Task: estimate the strained cells' levels (r²SCAN, without spin-orbit coupling) result for RuP4 (space group P41212) (temperature: 600, bands: hse06, carriers: holes, doping: 19).
Answer: hole deformation potential 1.5 eV

Q: What does HSE06 hybrid DFT give for GdScWO6 (space group Pna21, #33)?
A: The calculated band gap is 4.9 eV.

Task: estimate the Boltzmann equation in r²SCAN result for ordered W0.5Mo0.5O3 (space group R3, #146) (temperature: 300).
Answer: directionally averaged lattice thermal conductivity κL at 300 K from the r2SCAN phonon BTE 4.33 W/m·K, r2SCAN BTE phonon thermal conductivity κph in the direction of poorest heat conduction at 300 K 4.24 W/m·K, max-to-min anisotropy ratio of the phonon thermal conductivity at 300 K from r²SCAN BTE calculations 1.06, ⟨Γ/ω⟩ (phonon BTE, r2SCAN, 300 K) 1.94 % and fraction of the phonon thermal conductivity carried by interband tunneling at 300 K (r2SCAN BTE) 15.89 %

Task: estimate the r²SCAN+rVV10 result for Y3Sb2Te3 (space group I4/mmm) (no spin).
Answer: crystal density 6.20 g/cm3, cohesive energy 4.67 eV atom⁻¹ and electronic density of states at the Fermi level N(EF) 0.15 per eV per atom

Task: estimate the Meep, on r²SCAN result for W12Si23Bi4As (space group P4/nmm, #129) (gap: HSE06, wavelength: 365, period: 100, width: 30, height: 150).
Answer: wire-grid PER at 365 nm 54.0 dB and WGP transmission T (λ = 365 nm) 59 %

Q: What does r²SCAN+rVV10 give for Mn3VS4 (space group Pm-3m, #221) (temperature: 300)?
A: The Γ_4ph/Γ_total of heat-carrying phonons at 300 K (r2SCAN, BTE) is 19.0 % and the Λ50 at 300 K (phonon BTE, r2SCAN) is 158.0 nm.

Task: estimate the r²SCAN+rVV10 result for In7Se2S7 (space group P3m1, #156).
Answer: bulk elastic modulus 37 GPa

Q: What does r²SCANh give for Rb3Lu5Ta2O14 (space group Cmcm)?
A: The net magnetic moment μ is 0.0 Bohr magnetons per atom.

Task: estimate the a learned potential, on a structure that the potential relaxed and DFT didn't result for ZnSc4N3 (space group P63/mmc, #194).
Answer: MLIP-relaxed volume (no DFT relaxation) 13.50 Å³/atom, MLFF formation energy E_form of the MLFF-optimised structure without DFT re-optimisation -1.618 eV atom⁻¹ and MLP-predicted formation energy with respect to competing phases for a structure relaxed by the MLP only, without DFT 69 meV per atom

Task: estimate the r2SCAN meta-GGA result for CaGeSeO6 (space group P-6c2, #188).
Answer: clamped-ion permittivity ε∞ computed with the r2SCAN functional 3.37

Task: estimate the r2SCAN meta-GGA result for YNi2CuZn2 (space group Cmmm, #65).
Answer: electrical resistivity at 300 K 10 uOhm cm

Q: What does a learned potential, harmonic, on a structure that the potential relaxed and DFT didn't give for FeGeTaN4 (space group P4122)?
A: The minimum optical mode frequency at Γ from a machine-learning force field (MLFF, imaginary modes negative) is -145 cm^-1, the highest Γ-point phonon frequency without LO-TO splitting (machine-learning potential) is 863 cm^-1, the phonon ω_min over cell-doubling q (ML potential, < 0 if imaginary) is -151 cm^-1, the MLIP minimum phonon frequency ω_min (negative if imaginary, otherwise 0) is -151 cm^-1 and the highest phonon frequency from a machine-learned interatomic potential is 863 cm^-1.